Computed values

rock-salt CsCl in Fm-3m, (001) surface, 13.8 Å film by HSE06@PBE => CBM depth below vacuum 0.85 eV
Ag₂O, (111) thin film, t ≈ 11 Å, outermost O atoms replaced with S by PBE => CBM depth below vacuum 4.49 eV
Ga₃Al₂P₅(100) slab in I4̄m2, 3.9-Å-thick slab by PBE => CBM depth below vacuum 3.74 eV
cadmoselite (CdSe), (101̄0) facet, 18.7-Å-thick slab by MS2 => CBM depth below vacuum 4.54 eV; vs measured: CdSe (P63mc): electron affinity 4.95 eV (approximate value)